Calculated properties

Sr9CaSi6 [C2/m, No. 12], neutral strontium monovacancy (V_Sr) (site 2 of 3), simulation box of 32 atoms by HSE12s => DOS near E_F (about ±0.4 eV) 0.496 states/eV per atom
CaLa2CoBi [P4/mmm], neutral Bi interstitial, 30-atom cell by HSE12 => DOS near E_F (about ±0.4 eV) 0.455 states/eV per atom
MoVS3Te [P-6m2] by DFT (LDA) => DOS near E_F (about ±0.4 eV) 0.468 states/eV per atom, spin polarisation in the vicinity of the Fermi level -9.21 %, maximum local spin moment 0.542 μ_B
2H-NbS2, substitutional carbon on the sulfur site (C_S), substitution level 1/16 by DFT-HSE06 => DOS near E_F (about ±0.4 eV) 0.454 states/eV per atom
Zr2Ni12Si7 [P-3, No. 147], substitutional zinc on the silicon site (Zn_Si) (6-fold site), substitution level 1/14 by WC (remark: doubtful: the average over energy may be far from the value at the Fermi level itself, and can even change the other way) => DOS near E_F (about ±0.4 eV) 0.539 states/eV per atom
Hf3Zr3In [P63/m], Pb substituting for In, 1 in 4 by DFT (LDA) => DOS near E_F (about ±0.4 eV) 1.105 states/eV per atom
Pd3Se4 [C2/m] by DFT-HSE06 => DOS near E_F (about ±0.4 eV) 0.358 states/eV per atom
CaSc4Se5 [C2/m], Y substituting for Sc (site 1 of 2), 1 in 12 by DFT-r2SCAN => DOS near E_F (about ±0.4 eV) 0.472 states/eV per atom
Pt5In [C2/m, No. 12], neutral indium monovacancy (V_In), simulation box of 36 atoms by HSE03 => DOS near E_F (about ±0.4 eV) 0.807 states/eV per atom
LaIrSbO [P4/nmm, No. 129] by DFT (LDA) => DOS near E_F (about ±0.4 eV) 0.380 states/eV per atom
Ag2La4HgSn [Pmmm], Cd substituting for Ag (site 2 of 2), 12.5% Cd by DFT-r2SCAN => DOS near E_F (about ±0.4 eV) 0.907 states/eV per atom
NiAs-type AlP [P6_3/mmc, No. 194], substitutional chromium on the aluminum site (Cr_Al), substitution level 1/18 by DFT-r2SCAN => DOS near E_F (about ±0.4 eV) 0.132 states/eV per atom, spin polarisation in the vicinity of the Fermi level 7.54 %, total spin magnetic moment of the cell 2.931 μ_B, maximum local spin moment 2.863 μ_B